Crystal & Symmetry & lab value & Theory & a [Å] & Lattice parameter c [Å] \\
\hline
hexagonal La$_{2}$O$_{3}$ & P$\bar{3}$m1, trigonal & a = 3.938, c = 6.136 Å (P-3m1, 298 K) & rev-vdW-DF2 & 3.928 & 6.096 \\